Formula, Space group, System, Theory, Remark, Result
Ag1 Al3, P4/mmm, lattice parameters set to Ru3Ag values, DFT-LDA, doubtful, density of states within about 0.2 eV of the Fermi energy 0.291 states/eV per atom; mean carrier speed at the Fermi energy 9.639 10⁵ m/s
A7 antimony, -, at a pressure of 2 GPa, DFT-LDA, doubtful, density of states within about 0.2 eV of the Fermi energy 0.086 states/eV per atom